MoSi6W2 (#12), (110) surface plane, 8.5 Å film by revPBE -> calculated band gap 0.00 eV
In6SSe5 (#1), neutral vacancy on the In sublattice (site 2 of 6), 36-atom cell, from the pure elements by r2SCAN+D3(BJ) -> defect formation enthalpy ΔHf 2.87 eV
PtGe2 (platinum digermanide) (#58) by optB88-vdW -> density of states within about 0.2 eV of the Fermi energy 0.456 states/eV per atom
GaSb3Se4Te2 (#8), freestanding sheet, 2 layers by DFT-LDA (remark: doubtful) -> workfunction 5.01 eV
CN2Nb2W (#38), (010) surface plane, 5.9 Å film by DFT (PBEsol) -> density of states within about 0.2 eV of the Fermi energy 0.522 states/eV per atom
KSr2AsI2 (P-6m2), (11-20) surface, 9.0 Å film by HSE06@PBE -> E_vac − E_VBM 3.54 eV
Co (Fm-3m), (110) surface, 4.9 Å film by DFT (PBEsol) (remark: doubtful) -> workfunction 4.67 eV [measured: Co (fcc, Fm-3m): work function 5 eV]
AlIn2N3, (100)-oriented film, about 10 Å thick (on the ordered crystal's own axes), with Sc for the outermost In by WC -> conduction band minimum below the vacuum level 1.48 eV